{"formula": "HfO2", "sg": "Pca21", "case": "F replacing O paired with Al replacing Hf, charge +1, spin 1/2, on the O site with 3 Hf at a mean 2.10 Å, about C1 symmetry, nucleus: Hf with 7 O at 2.01 to 2.30 Å, 2.3 Å from the atom with the most spin", "xc": "PBEsol on HSE06 geometries", "remark": "a lower, rearranged state exists; the electron may be partly the host's own; the isotropic part lacks core polarization", "isotropic ¹⁷⁷Hf hyperfine coupling a [MHz]": -6.96, "axial ¹⁷⁷Hf hyperfine coupling b (A∥ = a + 2b) [MHz]": -0.13}
{"formula": "HfZrO4", "sg": "Pc", "case": "Y replacing Zr paired with Sc replacing Hf, polar orthorhombic phase, Hf and Zr in alternate (001) planes, charge -1, spin 1/2, about C1 symmetry, nucleus: Hf with 7 O at 2.04 to 2.22 Å, 2.17 Å from the atom with the most spin", "xc": "PBEsol on HSE06 geometries", "remark": "this charge is never the stable one; the isotropic part lacks core polarization", "isotropic ¹⁷⁷Hf hyperfine coupling a [MHz]": -14.9, "axial ¹⁷⁷Hf hyperfine coupling b (A∥ = a + 2b) [MHz]": -0.37}